Calculations on the point defect V_W× in 2H-WS2 (space group P63/mmc) (24-atom cell, S-rich) with optB88-vdW yield a defect formation energy of 2.89 eV. With PBEsol, we obtain for the point defect Li_Ag in L11 PtAg (6.25% Li) a D(E) averaged from about 0.4 eV below to about 0.4 eV above EF of 0.476 states/eV per atom. With rev-vdW-DF2, we obtain for NiO8Cl2 (space group R-3) a length of lattice vector a of 4.738 Å, a c lattice constant of 21.39 Å, a ρ_calc of 3.085 g/cc, an average nearest-neighbour interatomic distance of 1.512 Å and an average interlayer distance d of 7.131 Å. With PBE, we obtain for SnGe4C (space group P3m1) a D(E) averaged from about 0.2 eV below to about 0.2 eV above EF of 0.177 states/eV per atom.